DFT results

HISS gives the Zr_Hf defect in HfNi2Si2 (P4/nmm) (1 of 8 replaced) an average DOS within approximately ±0.4 eV of the Fermi level of 0.279 states/eV per atom. r²SCAN predicts that Ir2CoNiRh2Al8 (Imm2) has a ρ of 7.728 g/cm³, an average nearest-neighbor distance of 2.509 angstrom, a lattice parameter a of 5.692 angstrom, a lattice parameter b of 8.319 angstrom, a c of 8.383 angstrom and a mean interatomic distance between cobalt and its 12 nearest neighbouring atoms of 2.624 angstrom.